Computed values

* amorphous InGaZnO4, O atom (bonded to 2 In and 2 Zn; 3.78 Å from the defect) at interstitial H (charge -1; as H on metal; nearest metals Ga at 1.6 Å, Zn at 1.8 Å, Zn at 2.9 Å, Zn at 3.2 Å and Zn at 3.3 Å): LAK on r2SCAN geometries (remark: such values missed their lab check; a learned potential made the glass; the structure isn't a minimum in HSE06; usually not the lowest form at this charge; the sign means little, as η is near 1) electric quadrupole coupling constant C_Q of the O-17 nucleus -1.75 MHz